SrMgNi2Si2 [#164], lattice fixed to that of SrMgPt2Si2
functional: HSE
D(E) averaged from about 0.2 eV below to about 0.2 eV above E_F: 0.299 states/eV per atom

SrCaCu2As2 [P-3m1], +0.75% uniaxial strain along [0001]
functional: DFT-LDA
D(E) averaged from about 0.2 eV below to about 0.2 eV above E_F: 0.133 states/eV per atom